GdH<sub>6</sub>NaRb<sub>2</sub> (space group Fm-3m) by DFT (r2SCAN) (remark: the magnetic order is undecided) => maximum atomic magnetic moment μ<sub>max</sub> 6.84 μB, magnetic polarization J 0.00 T, energy by which FM order is favored over the best competing order -0.4 meV per magnetic atom
Au<sub>2</sub>Cu<sub>6</sub>Pt<sub>4</sub>Y (110) (space group Immm) by DFT (r2SCAN) => surface energy per unit area 1.40 J m⁻²